a Ge dangling bond (backed by three Ge) near the interface of HfO2 on Ge(001), 0.7 Å into the Ge from interface 2, the lower (001) face of Ge against HfO2, total charge 0, reaction: Ge-H + HF → Ge-F + H2; HISS (remark: one path at one site in one model; an end point may not be fully relaxed; more than one step, with one saddle converged; HSE06 and r2SCAN have different tops; not checked against measurements); TS energy vs. isolated neutral passivated site + HF(g): 0.48 eV